Relaxed structures from a DFT study of Co on Al's site at the threading edge (a-type) dislocation in AlN (P63mc)

They can include metastable forms and reference structures, such as a clean host or a free molecule. Learned potentials proposed many of the starting structures, and made any amorphous part.

The defect in the perfect supercell (Al335CoN336, charge +1, net moment 5 μB), relaxed in r2SCAN:
672
Lattice="17.088 -18.8346 0 20.1949 18.8346 0 0 0 9.9566" pbc="T T T"
Al 35.73 -0.931 -0.001
Al 34.147 1.812 -0.001
N 17.088 -17.04 1.893
N 15.533 -14.351 1.889
N 18.643 -14.35 1.889
N 21.747 -14.351 1.886
N 10.874 -11.66 1.884
N 13.981 -11.66 1.885
N 17.088 -11.661 1.887
N 20.195 -11.66 1.885
N 23.302 -11.66 1.884
N 9.32 -8.969 1.883
N 12.427 -8.969 1.884
N 15.534 -8.97 1.884
N 18.641 -8.97 1.884
N 21.748 -8.969 1.883
N 24.855 -8.969 1.882
N 7.767 -6.278 1.883
N 10.874 -6.278 1.883
N 13.981 -6.279 1.883
N 17.088 -6.279 1.883
N 20.195 -6.279 1.882
N 23.302 -6.278 1.882
N 26.409 -6.278 1.882
N 29.516 -6.278 1.883
N 6.213 -3.587 1.884
N 9.32 -3.587 1.883
N 12.427 -3.588 1.882
N 15.534 -3.588 1.882
N 18.641 -3.588 1.881
N 21.748 -3.588 1.881
N 24.855 -3.587 1.882
N 27.963 -3.587 1.883
N 31.07 -3.587 1.884
N 1.552 -0.897 1.889
N 4.659 -0.896 1.887
N 7.766 -0.896 1.884
N 10.874 -0.897 1.882
N 13.981 -0.897 1.881
N 17.088 -0.897 1.881
N 20.195 -0.897 1.881
N 23.302 -0.897 1.881
N 26.409 -0.897 1.882
N 29.516 -0.896 1.884
N 32.624 -0.896 1.887
N 35.73 -0.897 1.889
N 3.107 1.795 1.889
N 6.213 1.794 1.885
N 9.32 1.794 1.883
N 12.427 1.794 1.882
N 15.534 1.794 1.881
N 18.641 1.794 1.881
N 21.748 1.794 1.881
N 24.855 1.794 1.882
N 27.963 1.794 1.883
N 31.07 1.794 1.885
N 34.175 1.795 1.889
N 7.767 4.485 1.884
N 10.874 4.485 1.882
N 13.981 4.484 1.881
N 17.088 4.484 1.881
N 20.195 4.484 1.881
N 23.302 4.484 1.881
N 26.409 4.485 1.883
N 29.516 4.485 1.884
N 32.624 4.484 1.887
N 9.321 7.175 1.883
N 12.428 7.175 1.882
N 15.535 7.175 1.881
N 18.642 7.175 1.881
N 21.748 7.175 1.882
N 24.855 7.175 1.882
N 27.962 7.175 1.883
N 10.874 9.866 1.882
N 13.981 9.866 1.882
N 17.088 9.866 1.882
N 20.195 9.866 1.883
N 23.302 9.866 1.883
N 26.408 9.866 1.883
N 15.535 12.557 1.883
N 18.642 12.557 1.884
N 21.748 12.557 1.884
N 24.855 12.557 1.884
N 17.089 15.248 1.885
N 20.195 15.249 1.886
N 23.301 15.248 1.885
Al 13.972 -15.242 2.484
Al 17.088 -15.211 2.485
Al 20.204 -15.242 2.484
Al 12.423 -12.552 2.476
Al 21.753 -12.552 2.476
Al 15.531 -12.544 2.479
Al 18.645 -12.544 2.479
Al 10.872 -9.863 2.473
Al 13.979 -9.86 2.474
Al 17.088 -9.859 2.475
Al 20.197 -9.86 2.474
Al 23.304 -9.863 2.473
Al 26.41 -9.865 2.472
Al 9.321 -7.175 2.472
Al 12.427 -7.173 2.472
Al 15.534 -7.172 2.473
Al 18.642 -7.171 2.472
Al 21.749 -7.172 2.472
Al 24.856 -7.174 2.471
Al 27.962 -7.175 2.471
Al 4.664 -4.488 2.474
Al 7.769 -4.486 2.473
Al 10.875 -4.484 2.472
Al 13.982 -4.483 2.471
Al 17.088 -4.482 2.471
Al 20.195 -4.483 2.471
Al 23.301 -4.483 2.471
Al 26.407 -4.484 2.471
Al 29.513 -4.486 2.473
Al 3.116 -1.802 2.479
Al 6.219 -1.796 2.475
Al 9.324 -1.794 2.473
Al 12.429 -1.793 2.471
Al 15.535 -1.793 2.471
Al 18.641 -1.793 2.47
Al 21.748 -1.793 2.471
Al 24.854 -1.794 2.471
Al 27.959 -1.795 2.472
Al 31.063 -1.797 2.475
Al 34.166 -1.802 2.479
Al 1.584 0.879 2.485
Al 4.673 0.894 2.479
Al 7.773 0.896 2.474
Al 10.877 0.897 2.472
Al 13.982 0.897 2.471
Al 17.088 0.897 2.47
Al 20.194 0.897 2.47
Al 23.3 0.897 2.471
Al 26.406 0.896 2.472
Al 29.51 0.896 2.474
Al 32.61 0.893 2.479
Al 35.699 0.88 2.485
Al 6.22 3.589 2.476
Al 9.325 3.588 2.473
Al 12.43 3.588 2.471
Al 15.535 3.587 2.47
Al 18.641 3.587 2.47
Al 21.747 3.587 2.47
Al 24.853 3.587 2.471
Al 27.958 3.588 2.473
Al 31.063 3.589 2.476
Al 7.771 6.28 2.473
Al 10.876 6.279 2.471
Al 13.982 6.278 2.471
Al 17.088 6.277 2.471
Al 20.194 6.277 2.471
Al 23.301 6.277 2.471
Al 26.407 6.278 2.472
Al 29.512 6.28 2.473
Al 12.428 8.968 2.471
Al 15.534 8.967 2.471
Al 18.641 8.967 2.471
Al 21.748 8.967 2.472
Al 24.855 8.968 2.472
Al 27.961 8.969 2.472
Al 13.98 11.658 2.472
Al 17.087 11.656 2.473
Al 20.195 11.655 2.473
Al 23.302 11.656 2.473
Al 26.409 11.658 2.472
Al 15.531 14.346 2.474
Al 18.64 14.344 2.476
Al 21.75 14.344 2.476
Al 20.195 17.031 2.484
N 13.981 -15.247 4.38
N 17.088 -15.248 4.376
N 20.195 -15.247 4.38
N 12.428 -12.557 4.375
N 15.535 -12.558 4.377
N 18.641 -12.558 4.377
N 21.748 -12.557 4.375
N 10.874 -9.866 4.373
N 13.981 -9.866 4.374
N 17.088 -9.867 4.374
N 20.194 -9.866 4.374
N 23.301 -9.866 4.372
N 26.408 -9.866 4.371
N 9.321 -7.175 4.372
N 12.428 -7.175 4.372
N 15.535 -7.175 4.372
N 18.641 -7.175 4.372
N 21.748 -7.175 4.372
N 24.855 -7.175 4.371
N 27.962 -7.175 4.371
N 4.66 -4.484 4.374
N 7.767 -4.484 4.373
N 10.874 -4.484 4.372
N 13.981 -4.485 4.371
N 17.088 -4.485 4.371
N 20.195 -4.484 4.371
N 23.302 -4.484 4.371
N 26.409 -4.484 4.371
N 29.516 -4.484 4.372
N 3.106 -1.793 4.377
N 6.213 -1.793 4.374
N 9.32 -1.794 4.372
N 12.427 -1.794 4.371
N 15.534 -1.794 4.37
N 18.641 -1.794 4.37
N 21.748 -1.794 4.37
N 24.855 -1.794 4.371
N 27.962 -1.794 4.372
N 31.07 -1.793 4.374
N 34.177 -1.793 4.377
N 1.552 0.897 4.376
N 4.659 0.897 4.377
N 7.766 0.897 4.374
N 10.874 0.897 4.372
N 13.981 0.897 4.37
N 17.088 0.897 4.37
N 20.195 0.897 4.37
N 23.302 0.897 4.37
N 26.409 0.897 4.372
N 29.516 0.897 4.374
N 32.624 0.897 4.377
N 35.73 0.897 4.376
N 6.213 3.587 4.375
N 9.32 3.587 4.372
N 12.427 3.587 4.371
N 15.534 3.588 4.37
N 18.641 3.588 4.37
N 21.748 3.588 4.37
N 24.855 3.588 4.371
N 27.962 3.587 4.373
N 31.07 3.587 4.375
N 7.767 6.278 4.373
N 10.874 6.278 4.371
N 13.981 6.278 4.371
N 17.088 6.278 4.37
N 20.195 6.278 4.371
N 23.302 6.278 4.371
N 26.409 6.278 4.372
N 29.516 6.278 4.373
N 12.427 8.969 4.371
N 15.534 8.969 4.371
N 18.641 8.969 4.371
N 21.748 8.969 4.371
N 24.855 8.969 4.372
N 27.962 8.969 4.372
N 13.981 11.66 4.372
N 17.088 11.66 4.372
N 20.195 11.66 4.373
N 23.302 11.66 4.373
N 26.409 11.66 4.372
N 15.535 14.351 4.374
N 18.641 14.351 4.375
N 21.748 14.351 4.375
N 20.195 17.041 4.38
Al 17.088 -17.041 4.957
Al 15.528 -14.344 4.965
Al 18.648 -14.344 4.966
Al 21.756 -14.346 4.966
Al 10.87 -11.657 4.963
Al 13.977 -11.655 4.965
Al 17.088 -11.653 4.966
Al 20.199 -11.654 4.965
Al 23.306 -11.656 4.963
Al 9.319 -8.968 4.962
Al 12.426 -8.966 4.962
Al 15.534 -8.965 4.963
Al 18.642 -8.965 4.963
Al 21.75 -8.966 4.962
Al 24.857 -8.967 4.961
Al 7.768 -6.279 4.962
Al 10.874 -6.277 4.961
Al 13.981 -6.276 4.961
Al 17.088 -6.275 4.961
Al 20.195 -6.276 4.961
Al 23.302 -6.277 4.96
Al 26.408 -6.278 4.96
Al 29.515 -6.279 4.961
Al 6.216 -3.59 4.963
Al 9.322 -3.588 4.962
Al 12.429 -3.587 4.961
Al 15.535 -3.586 4.96
Al 18.642 -3.586 4.96
Al 21.748 -3.586 4.96
Al 24.854 -3.587 4.96
Al 27.96 -3.588 4.961
Al 31.066 -3.59 4.963
Al 1.555 -0.906 4.965
Al 4.665 -0.899 4.966
Al 7.771 -0.898 4.963
Al 10.876 -0.897 4.961
Al 13.982 -0.896 4.96
Al 17.088 -0.896 4.96
Al 20.195 -0.896 4.96
Al 23.301 -0.897 4.96
Al 26.406 -0.897 4.961
Al 29.512 -0.898 4.963
Al 32.617 -0.9 4.966
Al 35.727 -0.906 4.966
Al 3.115 1.796 4.966
Al 6.22 1.795 4.965
Al 9.325 1.794 4.962
Al 12.43 1.794 4.96
Al 15.535 1.794 4.96
Al 18.641 1.794 4.959
Al 21.747 1.794 4.96
Al 24.853 1.794 4.96
Al 27.958 1.794 4.962
Al 31.063 1.795 4.965
Al 34.167 1.796 4.966
Al 7.772 4.486 4.963
Al 10.877 4.485 4.961
Al 13.982 4.484 4.96
Al 17.088 4.484 4.96
Al 20.194 4.484 4.96
Al 23.3 4.484 4.96
Al 26.406 4.485 4.961
Al 29.511 4.486 4.963
Al 32.615 4.489 4.966
Al 9.323 7.176 4.961
Al 12.429 7.175 4.96
Al 15.535 7.174 4.96
Al 18.641 7.173 4.96
Al 21.748 7.173 4.96
Al 24.854 7.174 4.961
Al 27.96 7.176 4.962
Al 10.875 9.866 4.96
Al 13.981 9.864 4.96
Al 17.087 9.863 4.961
Al 20.194 9.863 4.961
Al 23.301 9.863 4.961
Al 26.408 9.865 4.961
Al 15.533 12.553 4.962
Al 18.64 12.551 4.963
Al 21.749 12.551 4.963
Al 24.856 12.554 4.962
Al 17.085 15.241 4.965
Al 20.195 15.238 4.966
Al 23.304 15.241 4.965
N 17.088 -17.041 6.859
N 15.535 -14.352 6.869
N 18.64 -14.352 6.869
N 21.748 -14.35 6.865
N 10.874 -11.66 6.863
N 13.982 -11.661 6.865
N 17.088 -11.661 6.866
N 20.194 -11.661 6.865
N 23.302 -11.66 6.862
N 9.32 -8.969 6.861
N 12.428 -8.969 6.862
N 15.535 -8.97 6.863
N 18.641 -8.97 6.863
N 21.748 -8.969 6.862
N 24.855 -8.969 6.861
N 7.767 -6.278 6.861
N 10.874 -6.278 6.861
N 13.981 -6.279 6.861
N 17.088 -6.279 6.861
N 20.195 -6.279 6.861
N 23.302 -6.278 6.86
N 26.409 -6.278 6.86
N 29.516 -6.278 6.861
N 6.213 -3.587 6.863
N 9.32 -3.587 6.861
N 12.427 -3.588 6.86
N 15.534 -3.588 6.86
N 18.641 -3.588 6.86
N 21.748 -3.588 6.86
N 24.855 -3.588 6.86
N 27.963 -3.587 6.861
N 31.07 -3.587 6.863
N 1.552 -0.895 6.869
N 4.659 -0.896 6.866
N 7.766 -0.896 6.863
N 10.874 -0.897 6.861
N 13.981 -0.897 6.86
N 17.088 -0.897 6.859
N 20.195 -0.897 6.859
N 23.302 -0.897 6.86
N 26.409 -0.897 6.861
N 29.517 -0.896 6.863
N 32.624 -0.896 6.866
N 35.731 -0.895 6.869
N 3.104 1.794 6.869
N 6.212 1.794 6.865
N 9.32 1.794 6.862
N 12.427 1.794 6.86
N 15.534 1.794 6.859
N 18.641 1.794 6.859
N 21.748 1.794 6.859
N 24.855 1.794 6.86
N 27.963 1.794 6.862
N 31.071 1.794 6.865
N 34.178 1.794 6.869
N 7.767 4.484 6.862
N 10.874 4.485 6.861
N 13.981 4.484 6.86
N 17.088 4.484 6.859
N 20.195 4.484 6.859
N 23.302 4.484 6.86
N 26.409 4.485 6.861
N 29.516 4.485 6.863
N 32.623 4.484 6.866
N 9.321 7.175 6.861
N 12.428 7.175 6.86
N 15.535 7.175 6.86
N 18.642 7.175 6.86
N 21.748 7.175 6.86
N 24.855 7.175 6.86
N 27.962 7.175 6.861
N 10.874 9.866 6.86
N 13.981 9.866 6.86
N 17.088 9.866 6.861
N 20.195 9.866 6.861
N 23.302 9.866 6.861
N 26.408 9.866 6.861
N 15.535 12.557 6.862
N 18.642 12.557 6.862
N 21.748 12.557 6.863
N 24.855 12.557 6.862
N 17.089 15.249 6.865
N 20.195 15.248 6.865
N 23.301 15.249 6.865
Al 17.088 -15.246 7.423
Al 26.41 -9.865 7.45
Al 21.749 -7.173 7.45
Al 24.855 -7.174 7.45
Al 27.962 -7.175 7.45
Al 13.982 -4.483 7.45
Al 17.088 -4.482 7.449
Al 20.195 -4.483 7.449
Al 23.301 -4.483 7.449
Al 26.407 -4.484 7.45
Al 12.429 -1.793 7.449
Al 15.535 -1.793 7.449
Al 18.641 -1.793 7.449
Al 21.748 -1.793 7.449
Al 24.854 -1.794 7.449
Al 1.554 0.896 7.424
Al 10.877 0.897 7.45
Al 13.982 0.897 7.449
Al 17.088 0.897 7.449
Al 20.194 0.897 7.449
Al 23.3 0.897 7.449
Al 26.406 0.896 7.45
Al 35.728 0.896 7.423
Al 12.43 3.588 7.449
Al 15.535 3.587 7.449
Al 18.641 3.587 7.449
Al 21.747 3.587 7.449
Al 24.853 3.587 7.449
Al 10.876 6.279 7.45
Al 13.982 6.278 7.449
Al 17.088 6.277 7.449
Al 20.194 6.277 7.449
Al 23.301 6.277 7.449
Al 12.428 8.968 7.449
Al 15.534 8.967 7.449
Al 18.641 8.967 7.45
Al 21.748 8.967 7.45
Al 24.855 8.968 7.45
Al 13.974 -15.243 7.452
Al 20.202 -15.243 7.452
Al 12.424 -12.552 7.453
Al 21.753 -12.552 7.452
Al 15.533 -12.549 7.453
Al 18.643 -12.549 7.453
Al 10.872 -9.863 7.451
Al 13.98 -9.861 7.452
Al 17.088 -9.86 7.452
Al 20.196 -9.861 7.451
Al 23.304 -9.863 7.451
Al 9.321 -7.175 7.45
Al 12.428 -7.173 7.45
Al 15.535 -7.172 7.451
Al 18.642 -7.172 7.45
Al 4.663 -4.488 7.452
Al 7.769 -4.485 7.451
Al 10.875 -4.484 7.45
Al 29.513 -4.486 7.451
Al 3.112 -1.798 7.453
Al 6.218 -1.796 7.452
Al 9.324 -1.794 7.451
Al 27.959 -1.795 7.451
Al 31.064 -1.796 7.452
Al 34.17 -1.798 7.453
Al 4.667 0.894 7.453
Al 7.772 0.896 7.451
Al 29.511 0.896 7.452
Al 32.615 0.894 7.453
Al 6.22 3.589 7.452
Al 9.324 3.588 7.451
Al 27.958 3.588 7.451
Al 31.063 3.589 7.453
Al 7.771 6.28 7.451
Al 26.407 6.278 7.45
Al 29.512 6.28 7.451
Al 27.961 8.969 7.45
Al 13.98 11.658 7.45
Al 17.087 11.656 7.451
Al 20.195 11.656 7.451
Al 23.303 11.656 7.451
Al 26.409 11.658 7.451
Al 15.531 14.347 7.451
Al 18.639 14.345 7.453
Al 21.75 14.345 7.453
Al 20.195 17.032 7.452
N 26.408 -9.866 9.35
N 21.748 -7.175 9.35
N 24.855 -7.175 9.35
N 27.962 -7.175 9.35
N 10.874 -4.484 9.35
N 13.981 -4.484 9.35
N 17.088 -4.484 9.349
N 20.195 -4.484 9.349
N 23.302 -4.484 9.349
N 26.409 -4.484 9.35
N 12.427 -1.794 9.349
N 15.534 -1.794 9.349
N 18.641 -1.794 9.349
N 21.748 -1.794 9.349
N 24.855 -1.794 9.349
N 10.874 0.897 9.35
N 13.981 0.897 9.349
N 17.088 0.897 9.348
N 20.195 0.897 9.348
N 23.302 0.897 9.349
N 26.409 0.897 9.35
N 12.427 3.587 9.349
N 15.534 3.588 9.348
N 18.641 3.588 9.348
N 21.748 3.588 9.349
N 24.855 3.587 9.349
N 10.874 6.278 9.35
N 13.981 6.278 9.349
N 17.088 6.278 9.349
N 20.195 6.278 9.349
N 23.302 6.278 9.349
N 26.409 6.278 9.35
N 12.427 8.969 9.349
N 15.534 8.969 9.349
N 18.641 8.969 9.35
N 21.748 8.969 9.35
N 24.856 8.969 9.35
N 13.981 11.66 9.35
N 13.98 -15.246 9.354
N 17.088 -15.238 9.354
N 20.196 -15.246 9.354
N 12.428 -12.556 9.353
N 15.536 -12.559 9.355
N 18.64 -12.559 9.354
N 21.748 -12.556 9.353
N 10.875 -9.866 9.351
N 13.982 -9.866 9.352
N 17.088 -9.867 9.352
N 20.194 -9.866 9.351
N 23.301 -9.866 9.351
N 9.321 -7.175 9.35
N 12.428 -7.175 9.35
N 15.535 -7.175 9.351
N 18.641 -7.175 9.35
N 4.66 -4.483 9.352
N 7.767 -4.484 9.351
N 29.516 -4.484 9.351
N 3.105 -1.791 9.355
N 6.212 -1.793 9.353
N 9.32 -1.794 9.351
N 27.963 -1.794 9.35
N 31.071 -1.793 9.353
N 34.178 -1.791 9.355
N 1.56 0.893 9.355
N 4.657 0.897 9.354
N 7.766 0.896 9.351
N 29.516 0.896 9.351
N 32.626 0.897 9.355
N 35.722 0.893 9.355
N 6.214 3.587 9.353
N 9.32 3.587 9.351
N 27.962 3.587 9.351
N 31.069 3.587 9.353
N 7.767 6.278 9.351
N 29.516 6.278 9.351
N 27.962 8.969 9.35
N 17.088 11.66 9.351
N 20.195 11.66 9.351
N 23.302 11.66 9.351
N 26.409 11.66 9.35
N 15.534 14.351 9.351
N 18.641 14.351 9.353
N 21.749 14.351 9.353
N 20.195 17.04 9.354
Co 17.088 -17.04 9.945
Al 21.761 -14.343 9.944
Al 10.87 -11.656 9.941
Al 13.975 -11.652 9.943
Al 17.088 -11.653 9.945
Al 20.201 -11.652 9.943
Al 23.306 -11.656 9.941
Al 9.319 -8.968 9.94
Al 12.426 -8.966 9.94
Al 15.534 -8.964 9.941
Al 18.642 -8.964 9.941
Al 21.75 -8.965 9.94
Al 24.857 -8.967 9.939
Al 7.768 -6.279 9.94
Al 10.874 -6.277 9.939
Al 13.981 -6.276 9.939
Al 17.088 -6.275 9.939
Al 20.195 -6.276 9.939
Al 23.302 -6.277 9.939
Al 26.408 -6.278 9.939
Al 29.515 -6.279 9.939
Al 6.217 -3.59 9.941
Al 9.323 -3.588 9.94
Al 12.429 -3.587 9.939
Al 15.535 -3.586 9.938
Al 18.642 -3.586 9.938
Al 21.748 -3.586 9.938
Al 24.854 -3.587 9.939
Al 27.96 -3.588 9.939
Al 31.066 -3.59 9.941
Al 4.666 -0.9 9.945
Al 7.771 -0.898 9.941
Al 10.876 -0.897 9.939
Al 13.982 -0.896 9.938
Al 17.088 -0.896 9.938
Al 20.195 -0.896 9.938
Al 23.301 -0.897 9.938
Al 26.406 -0.897 9.939
Al 29.511 -0.898 9.941
Al 32.617 -0.9 9.945
Al 6.223 1.795 9.943
Al 9.325 1.794 9.94
Al 12.43 1.794 9.939
Al 15.535 1.794 9.938
Al 18.641 1.794 9.938
Al 21.747 1.794 9.938
Al 24.853 1.794 9.939
Al 27.958 1.794 9.94
Al 31.06 1.795 9.943
Al 7.773 4.487 9.941
Al 10.877 4.485 9.939
Al 13.982 4.484 9.938
Al 17.088 4.484 9.938
Al 20.194 4.484 9.938
Al 23.3 4.484 9.938
Al 26.406 4.484 9.939
Al 29.51 4.486 9.941
Al 32.61 4.492 9.944
Al 9.323 7.176 9.939
Al 12.429 7.175 9.938
Al 15.535 7.174 9.938
Al 18.641 7.173 9.938
Al 21.748 7.173 9.938
Al 24.854 7.174 9.939
Al 27.96 7.176 9.94
Al 10.875 9.866 9.939
Al 13.981 9.864 9.939
Al 17.087 9.863 9.939
Al 20.195 9.863 9.939
Al 23.302 9.863 9.939
Al 26.408 9.865 9.939
Al 15.533 12.553 9.94
Al 18.64 12.55 9.941
Al 21.749 12.551 9.941
Al 24.856 12.553 9.94
Al 17.084 15.239 9.943
Al 20.195 15.233 9.944
Al 23.305 15.239 9.943
Al 15.505 -14.334 9.955
Al 18.671 -14.334 9.955
Al 1.552 -0.931 9.956
Al 3.135 1.812 9.955
